Computed values

We ran DFT-r2SCAN on InMoSbO6 (P42nm) and found that its rms vibrational amplitude of oxygen in the c direction at 298 K is 0.067 Å and its root-mean-square displacement of oxygen perpendicular to the c axis at 298 K is 0.081 Å.
When N3 P1 Zn2 (Cmc2_1) is calculated with DFT-r2SCAN, the root mean square displacement (RMSD) of N along the crystallographic a axis at 298 K is 0.064 Å, the root-mean-square displacement of nitrogen atoms along b at 298 K is 0.063 Å and the rms vibrational amplitude of nitrogen in the c direction at 298 K is 0.064 Å.
When Ni19Ge12 (nickel germanide) (C2) is calculated with DFT-r2SCAN, the root mean square displacement (RMSD) of Ni along the crystallographic a axis at 298 K is 0.089 Å, the root-mean-square displacement of nickel atoms along b at 298 K is 0.087 Å, the rms vibrational amplitude of nickel in the c direction at 298 K is 0.081 Å, the root mean square displacement (RMSD) of Ge along the crystallographic a axis at 298 K is 0.085 Å, the root-mean-square displacement of germanium atoms along b at 298 K is 0.080 Å and the rms vibrational amplitude of germanium in the c direction at 298 K is 0.084 Å.
We ran DFT-r2SCAN on Mg3B7O13F (R3c) and found that its rms vibrational amplitude of fluorine in the c direction at 298 K is 0.101 Å and its root-mean-square displacement of fluorine perpendicular to the c axis at 298 K is 0.085 Å.
We ran r²SCAN+rVV10 on SrSn2Cl6·5H2O (C2/c) and found that its root mean square displacement (RMSD) of O along the crystallographic a axis at 298 K is 0.150 Å, its root-mean-square displacement of oxygen atoms along b at 298 K is 0.150 Å, its rms vibrational amplitude of oxygen in the c direction at 298 K is 0.165 Å, its root mean square displacement (RMSD) of H along the crystallographic a axis at 298 K is 0.213 Å, its root-mean-square displacement of hydrogen atoms along b at 298 K is 0.224 Å and its rms vibrational amplitude of hydrogen in the c direction at 298 K is 0.234 Å.
When Cu2 Ge1 Mg1 Se4 (I-42m) is calculated with DFT-r2SCAN, the rms vibrational amplitude of selenium in the c direction at 298 K is 0.104 Å and the root-mean-square displacement of selenium perpendicular to the c axis at 298 K is 0.105 Å.
We ran r²SCAN+rVV10 on C9H7NO4Zn (C2/c) and found that its root mean square displacement (RMSD) of N along the crystallographic a axis at 298 K is 0.095 Å, its root-mean-square displacement of nitrogen atoms along b at 298 K is 0.079 Å, its rms vibrational amplitude of nitrogen in the c direction at 298 K is 0.116 Å, its root mean square displacement (RMSD) of H along the crystallographic a axis at 298 K is 0.180 Å, its root-mean-square displacement of hydrogen atoms along b at 298 K is 0.189 Å and its rms vibrational amplitude of hydrogen in the c direction at 298 K is 0.223 Å.
When AgCuAl2Te4 (silver copper aluminum telluride) (I-42m) is calculated with r²SCAN+rVV10, the rms vibrational amplitude of tellurium in the c direction at 298 K is 0.108 Å and the root-mean-square displacement of tellurium perpendicular to the c axis at 298 K is 0.113 Å.
We ran DFT-r2SCAN on CaMg2CrN4 (Pmn21) and found that its root mean square displacement (RMSD) of Ca along the crystallographic a axis at 298 K is 0.086 Å, its root-mean-square displacement of calcium atoms along b at 298 K is 0.096 Å, its rms vibrational amplitude of calcium in the c direction at 298 K is 0.094 Å, its root mean square displacement (RMSD) of Mg along the crystallographic a axis at 298 K is 0.079 Å, its root-mean-square displacement of magnesium atoms along b at 298 K is 0.081 Å and its rms vibrational amplitude of magnesium in the c direction at 298 K is 0.090 Å.
We ran DFT-r2SCAN on AgGaS2 (silver gallium sulfide) (Pna2_1) and found that its root mean square displacement (RMSD) of S along the crystallographic a axis at 298 K is 0.118 Å, its root-mean-square displacement of sulfur atoms along b at 298 K is 0.109 Å and its rms vibrational amplitude of sulfur in the c direction at 298 K is 0.109 Å.
We ran DFT-r2SCAN on vaterite-type ErBO3 (C2/c) and found that its root mean square displacement (RMSD) of O along the crystallographic a axis at 298 K is 0.070 Å, its root-mean-square displacement of oxygen atoms along b at 298 K is 0.070 Å and its rms vibrational amplitude of oxygen in the c direction at 298 K is 0.066 Å.
We ran r²SCAN+U on H3 O8 V1 Y3 (P2_1/m) and found that its root mean square displacement (RMSD) of Y along the crystallographic a axis at 298 K is 0.067 Å, its root-mean-square displacement of yttrium atoms along b at 298 K is 0.069 Å, its rms vibrational amplitude of yttrium in the c direction at 298 K is 0.064 Å, its root mean square displacement (RMSD) of V along the crystallographic a axis at 298 K is 0.057 Å, its root-mean-square displacement of vanadium atoms along b at 298 K is 0.065 Å and its rms vibrational amplitude of vanadium in the c direction at 298 K is 0.065 Å.
When Cu1 Er3 Ge1 S7 (P6_3) is calculated with DFT-r2SCAN, the rms vibrational amplitude of erbium in the c direction at 298 K is 0.101 Å, the root-mean-square displacement of erbium perpendicular to the c axis at 298 K is 0.088 Å, the rms vibrational amplitude of copper in the c direction at 298 K is 0.147 Å, the root-mean-square displacement of copper perpendicular to the c axis at 298 K is 0.090 Å, the rms vibrational amplitude of germanium in the c direction at 298 K is 0.074 Å and the root-mean-square displacement of germanium perpendicular to the c axis at 298 K is 0.085 Å.
When In1 S1 Sb1 (C2/m) is calculated with r²SCAN+rVV10, the root mean square displacement (RMSD) of S along the crystallographic a axis at 298 K is 0.143 Å, the root-mean-square displacement of sulfur atoms along b at 298 K is 0.117 Å and the rms vibrational amplitude of sulfur in the c direction at 298 K is 0.141 Å.
When the Co-Fe-Al compound Co2FeAl (P4/mmm) is calculated with DFT-r2SCAN, the rms vibrational amplitude of cobalt in the c direction at 298 K is 0.058 Å, the root-mean-square displacement of cobalt perpendicular to the c axis at 298 K is 0.059 Å, the rms vibrational amplitude of iron in the c direction at 298 K is 0.058 Å, the root-mean-square displacement of iron perpendicular to the c axis at 298 K is 0.057 Å, the rms vibrational amplitude of aluminum in the c direction at 298 K is 0.063 Å and the root-mean-square displacement of aluminum perpendicular to the c axis at 298 K is 0.063 Å.
When H1 Rb1 Se1 (P2_1/m) is calculated with r²SCAN+rVV10, the root mean square displacement (RMSD) of Rb along the crystallographic a axis at 298 K is 0.200 Å, the root-mean-square displacement of rubidium atoms along b at 298 K is 0.190 Å, the rms vibrational amplitude of rubidium in the c direction at 298 K is 0.188 Å, the root mean square displacement (RMSD) of H along the crystallographic a axis at 298 K is 0.288 Å, the root-mean-square displacement of hydrogen atoms along b at 298 K is 0.337 Å and the rms vibrational amplitude of hydrogen in the c direction at 298 K is 0.326 Å.